Crystal & Symmetry & System & Theory & Remark & Result \\
\hline
Al$_2$SiO$_5$ with an amorphous structure & - & reaction Al-O + H2O → Al-OH + H-O of one molecule with one Al-O bond, for one 1.8 Å Al–O linkage taken as typical, its attacked Al having 4 bonds to O and its outgoing O bridging 3 Al at 123° and 127° to the linkage, computed at the transition state & r²SCAN+rVV10 & a learned potential made the glass; other bonds change too; the attacked bond doesn't fully break & Bader charge on Al at the site of attack 2.52 e; leaving O Bader charge -1.59 e; Bader charge on the O atom of the molecule -1.43 e; QTAIM charge of the transferred H atom 0.65 e \\
H-passivated Si(110) & - & reaction Si2H6(g) + H* → SiH3* + SiH4(g) (exchange with a surface group; the molecule's Si atom gives one of its own H atoms to the leaving group, and takes the surface's) at a surface Si atom, cell cross-section 1.25 nm² parallel to the surface & r²SCAN+rVV10 & - & lower bound on the size of the imaginary frequency along the reaction coordinate at the TS 77 cm-1 \\
gas-phase negative ion formation via e⁻ + RuCl2Br → RuClBr + Cl⁻ & - & - & CCSD(T)//ωB97X-D3(BJ) & not checked against measurements & 0 K thermochemical limit for the reaction -1.08 eV \\
native oxide of tungsten, modeled as amorphous WO$_3$ with 4.1 OH per nm² & - & Mo(CO)6 adsorbed, cell footprint 1.46 nm², gas pressure set to 10 Pa & transition-state theory on rev-vdW-DF2//r²SCAN+rVV10 & not checked against measurements; one patch of a glass that a learned potential made & log10 of the equilibrium fractional coverage by the intact molecule at 250 °C, ignoring reactions -9.2 \\
the aqueous cleavage of the Ge-Si bond of Ge(SiH3)2(OH)-SiH3 (a cluster model of SiGe) by F⁻ & - & 3 further explicit waters, etchant at 1 mol/L, associative path & ωB97M-V/SMD//B3LYP-D4 & this method missed its lab check; the change with temperature is unreliable; ωB97M-V's barriers for Ge and SiGe are far above those from measured etch rates & maximum Gibbs energy rise from the reactants or any minimum to a later transition state at 80 °C 153.0 kJ/mol; log10 of the Eyring rate constant per bond (s⁻¹) at 80 °C and 1 M etchant -9.8 \\
gas-phase dissociative ionization e⁻ + SiMeF2 → SiMeF + F⁺ + 2 e⁻ & - & - & B2GP-PLYP-D3(BJ)//ωB97X-D3(BJ) & not checked against measurements & 0 K thermochemical limit for the reaction 22.59 eV \\
gaseous SiF2ClBr⁻ & - & doublet, anion of: bromochlorodifluorosilane & ωB97X-D3(BJ) & - & zero-point vibrational energy 0.205 eV; smallest harmonic wavenumber 108 cm-1; highest harmonic frequency 845 cm-1 \\
neutral K atom interacting with a neutral Ge atom in vacuum & - & spin-polarized (unrestricted), lowest state found & scalar-relativistic Hartree-Fock & unlike r2SCAN's & net number of unpaired spins at a separation of 0.3 Å 1; net number of unpaired spins at a separation of 0.9 Å 3; net number of unpaired spins at a separation of 2 Å 3 \\
β-Si$_3$N$_4$ & - & Hf$_{\mathrm{Si}}$–Mg$_{\mathrm{Si}}$ center, defect charge -1, near-Cs geometry, strictly C1 & PBEsol at r²SCAN's lattice & - & interatomic distance d_Mg–N from the defect Mg, averaged over 3 adjacent N atoms 1.921 Å \\
RhAl & No. 221 & free-standing 0.57 nm diameter [111] nanowire, 10-atom Al$_5$Rh$_5$ repeat unit, axial transport at 300 K & RPBE on rescaled r²SCAN geometries & not checked against measurements & conductance in the ballistic limit (Fermi energy shifted by -0.2 eV) 1.98 G₀; conductance in the ballistic limit (Fermi energy shifted by -0.1 eV) 1.86 G₀; conductance in the ballistic limit (Fermi energy shifted by +0.1 eV) 2.77 G₀; conductance in the ballistic limit (Fermi energy shifted by +0.2 eV) 2.84 G₀ \\
reaction ReO$_2$(OH)(g) + e⁻ → ReO$_2$⁺(g) + OH(g) + 2e⁻ & - & - & CCSD(T)//ωB97X-D3(BJ) & not checked against measurements; some of this molecule's thresholds have a large triples correction; a ground state's spin is unsure & 0 K thermochemical limit for the reaction 14.40 eV \\
amorphous GeO2 & - & reaction Ge-O + HF → Ge-F + H-O of one molecule with one Ge-O bond, at one 1.75 Å bond picked as typical, with the attacked Ge bonded to 4 O, and the leaving O to 2 Ge at an angle of 132° to the bond, in the product & r²SCAN+rVV10 & a learned potential made the glass; the attacked bond doesn't fully break & internuclear distance r between the attacked germanium and the leaving oxygen 2.01 Å; Ge···F separation of the attacked centre and the guest molecule's F 1.83 Å; d(F_molecule–H_transferred) 2.08 Å; distance d(O–H) between the leaving and transferred atoms 1.01 Å \\
flake-C13 adsorbed on Ir(111) & - & flake-C13: three fused rings of six bare carbon atoms, around one that they share & RPBE//rev-vdW-DF2 & the same calculation in rev-vdW-DF2 missed its lab check & formation energy relative to CH$_4$(g) and H$_2$(g) 25.42 eV \\
Ag in place of one Al atom 2.1 Å below the Al/Co-terminated CoAl(110) surface & - & - & rev-vdW-DF2 & this method missed its lab check on pure metals & Ag_Al defect formation energy with chemical potentials from solid Ag and solid Al 2.95 eV; segregation energy ΔE$_{seg}$ referenced to a like site 4.1 Å beneath the surface (negative values favour this site) 0.07 eV \\
In4AsP3 & P-43m & interstitial W, an ordered alloy & HSE06 & a lower state may be missing; spin-orbit coupling matters here, and is left out; less sure for a partly filled d or f shell; a charge may not be stable; this method missed its lab check & E(4+/3+) - E$_{VBM}$ 0.10 eV; E$_{CBM}$ - E(4+/3+) 1.05 eV \\
gaseous GeFCl & - & name: chlorofluorogermylene & CCSD(T)//ωB97X-D3(BJ) & not checked against measurements & IP_ad 10.76 eV; VEA 0.90 eV; adiabatic electron affinity (AEA) 1.10 eV; first VDE of the corresponding monoanion 1.34 eV \\
HfO2 & Pca21 & C on O's site next to interstitial H, in its lowest form at each charge & r2SCAN & its two charges lie on unlike sites or axes; not checked against measurements & E(+/−) - E$_{VBM}$ 2.11 eV; d(E$_T$ − E$_V$)/dp, +1/-1 level 3 meV/GPa; d[E$_C$ − ε(+1/-1)]/dP 8 meV/GPa \\
a-SiO$_2$ slab with 4.1 surface OH per nm² & - & reaction O-H* + RuO4 → O-RuO3(OH)* at a full inhibitor layer of pivalic acid (bound by tBuCOOH + OH* → C5H9O2* + H2O; 2.8 per nm²), cell footprint 1.45 nm², gas pressure set to 10 Pa & transition-state theory on rev-vdW-DF2//r²SCAN+rVV10 & not checked against measurements; one patch of a glass that a learned potential made; the slab has a lower form; with estimated vibrations & log10(k/s⁻¹) from the adsorbed state at 250 °C -1.6 \\
Si2N2O & Cmc21 & Al on Si's site next to interstitial H, charge +1, spin 1/2, about C1 symmetry, nucleus: Al with 1 O at 1.68 Å and 3 N at 1.78 to 1.93 Å, part of the defect, 1.88 Å from the atom with the most spin & PBEsol on HSE06 geometries & the isotropic part lacks core polarization & isotropic ²⁷Al HFCC -14.6 MHz; ²⁷Al anisotropic hyperfine constant b (A∥ = a + 2b) 0.32 MHz \\
amorphous oxide with a metal composition of In:Ga:Zn = 1:1:4 & - & O atom (of a hydroxyl; neighbours Zn at 2.01 Å (which has 4 O), Zn at 2.09 Å (5 O), In at 2.21 Å (6 O); H at 0.974 Å; 0.97 Å from the defect) at interstitial H (charge +1; as a hydroxyl; nearest metals Zn at 2.3 Å, Zn at 2.5 Å, Zn at 2.5 Å, In at 2.6 Å and Ga at 2.7 Å) & HSE06 on r²SCAN geometries & such values missed their lab check; a learned potential made the glass & NQCC C_Q for ¹⁷O -4.77 MHz; quadrupole asymmetry parameter η 0.44 \\
the reaction NHN* → NH* + N* on Mo(111) & - & - & harmonic transition-state theory on rev-vdW-DF2 & this method missed its lab check on barriers & log10 of the forward rate coefficient in s⁻¹ at 200 °C 12.4; log10 of the forward rate coefficient in s⁻¹ at 300 °C 12.6; log10 of the forward rate coefficient in s⁻¹ at 400 °C 12.7; log10 of the reverse reaction rate per site in s⁻¹ at unit coverages and 300 °C -4.9 \\
[Ni(C$_2$H$_3$O$_2$)(H$_2$O)$_5$]+ (solvent: water) & - & octahedral, triplet, ligand bound by 1 carboxyl O; ligand, in any protonation state: acetate & ωB97M-V/SMD//B3LYP-D4 with no outer waters & - & HOMO energy -10.200 eV; LUMO energy (may be a diffuse state) 0.502 eV; solvation energy ΔE$_{solv}$ in implicit solvent -318.7 kJ/mol; total dipole moment (COM origin) 8.25 D \\
neutral Ne atom interacting with a neutral Cd atom in vacuum & - & lowest-lying state found, central collision (b = 0), energy in the centre-of-mass frame & scalar-relativistic MP2 & not checked against measurements & closest-approach distance at 1000 eV 0.4927 Å; closest-approach distance at 3000 eV 0.3233 Å \\
P substituting for Si at the (110) twin boundary in MnP-type NiSi & - & one solute atom per 0.68 nm² & r2SCAN & not checked against measurements; the fracture surfaces are metastable & Rice-Wang strengthening energy per solute atom (positive = strengthening, negative = embrittling), solute in its most stable site on either fracture surface -0.73 eV; change in work of separation per area, solute in the most favourable surface site on either side of the fracture -0.17 J/m²; ΔE$_{seg}$,surf vs substitutional site in bulk NiSi, most stable site on either fracture surface, negative if bound -0.82 eV \\